We ran DFT (r2SCAN) on an O vacancy near the interface of monoclinic ZrO₂(001) on amorphous SiO₂ (3.5 Å into monoclinic ZrO₂ from interface 2, site bonded to 3 Zr) (remark: one site in one model; shallow levels aren't counted; the defect moves or rebonds away from this site; a nearby site is lower; a lower state of another sort isn't counted) and found that its stable charge with the Fermi level at the VBM of monoclinic ZrO2 is 2 e and its stable charge with the Fermi level at the CBM of monoclinic ZrO2 is 0.00 e.